Within r²SCAN+rVV10, the reaction BH2* → BH* + H* (decomposition of an adsorbed fragment; the group's H moves to a surface Si atom that is three or more bonds from its site, and its B atom bonds to a surface Si atom that is two bonds from its site) at the two atoms of one dimer (Si-BH2 and Si-H) on Si(001) 2×1 surface without co-adsorbates (2.36 nm² surface cell) (remark: a bare dimer is flat rather than buckled in some state; a structure isn't fully relaxed; its electronic state is in doubt; the surface rearranged as it relaxed) is found to have a TS distance between the H and Si atoms that become bonded of 1.68 Å, a TS distance between the B and Si atoms that become bonded of 3.66 Å, a transition-state interatomic distance of the B–H bond broken in the reaction of 1.86 Å and a minimum possible magnitude of the imaginary frequency at the saddle point of 1101 cm^-1.